Computed values

MgIn₂HfO₆ (No. 164), substitutional antimony on the magnesium site, 1 out of 4 by DFT (PBEsol) => ΔE_sub 3.1 eV
Se (No. 152), substitutional bismuth dopant, 1 out of 27 by PBE+D3 (remark: doubtful: it includes the strain energy of another functional's geometry) => ΔE_sub -0.1 eV
NbW₂MoSe₈ (No. 187), substitutional arsenic on the selenium site (site 3 of 4), 1 out of 24 by SevenNet-0 (machine-learned potential) (remark: doubtful: it includes the strain energy of another functional's geometry) => ΔE_sub 0.9 eV
NbW₂MoS₈ (No. 187), substitutional phosphorus on the sulfur site (site 1 of 4), 1 out of 24 by MACE-MPA-0 (machine-learned potential) (remark: doubtful: it includes the strain energy of another functional's geometry) => ΔE_sub 1.3 eV
Ti₂MoSi₆ (No. 21), substitutional vanadium on the molybdenum site, 1 out of 4 by r²SCAN+SOC (remark: doubtful: it includes the strain energy of another functional's geometry) => ΔE_sub 0.1 eV
Al2AsPO8 (I-4), Cd substituting for Al, 1 in 4 by PBE+D3 (remark: doubtful: it includes the strain energy of another functional's geometry) => ΔE_sub 7.1 eV
Al₅P₃As₂ (No. 160), substitutional tin on the arsenic site (site 1 of 2), 1 out of 6 by r²SCAN+rVV10 (remark: doubtful: it includes the strain energy of another functional's geometry) => ΔE_sub 2.9 eV
W₃MoSi₈ (No. 65), substitutional tantalum on the tungsten site (site 1 of 2), 1 out of 9 by r2SCAN meta-GGA (remark: doubtful) => ΔE_sub 0.0 eV
ScGaAl₂O₆ (No. 146), substitutional indium on the gallium site, 1 out of 4 by MACE-MPA-0 (machine-learned potential) => ΔE_sub 1.0 eV
C14 YOs₂, substitutional hafnium on the yttrium site, 1 out of 12 by DFT (PBEsol) => ΔE_sub -0.1 eV
Rb₂ClI (No. 123), substitutional selenium on the chlorine site, 1 out of 8 by DFT-LDA (remark: doubtful: it includes the strain energy of another functional's geometry) => ΔE_sub 3.3 eV
LiInO₂ (No. 141), substitutional zinc on the lithium site, 1 out of 8 by optB88-vdW (remark: doubtful: it includes the strain energy of another functional's geometry) => ΔE_sub 2.1 eV
Al₂O₃ (No. 148), substitutional indium on the aluminum site (site 1 of 3), 1 out of 16 by DFT (PBE) (remark: doubtful: it includes the strain energy of another functional's geometry) => ΔE_sub 5.1 eV
Na₃Sn (No. 139), substitutional bismuth on the tin site, 1 out of 8 by PET-OMat-S (machine-learned potential) => ΔE_sub -0.6 eV
zinc-blende AlN, substitutional germanium on the aluminum site, 1 out of 27 by DFT (PBE) => ΔE_sub 4.0 eV
InGa₃P₄ (No. 160), substitutional cadmium on the gallium site (site 3 of 3), +3% (0001) biaxial strain ({111} of the parent cubic lattice), 1 out of 12 replaced by PET-OMat-S (machine-learned potential) => ΔE_sub 1.1 eV